Ti2P3 (0001) (P63/mmc), slab: large by the study of adsorption in BEEF-vdW (on RPBE's structures) → BEEF-vdW ensemble standard deviation of the CO adsorption energy 0.17 eV
Pt4GaAlGe2 (Pm), (011) surface, slab: large by the study of adsorption in BEEF-vdW (on RPBE's structures) → BEEF-vdW ensemble standard deviation of the CO adsorption energy 0.13 eV
Ir3RuCs2SiAs3 (001) (P1), slab: large by the study of adsorption in BEEF-vdW (on RPBE's structures) → BEEF-vdW ensemble standard deviation of the CO adsorption energy 0.18 eV
TiInB (P-6m2), (0001) surface, slab: large by the study of adsorption in BEEF-vdW (on RPBE's structures) → BEEF-vdW ensemble standard deviation of the CO adsorption energy 0.05 eV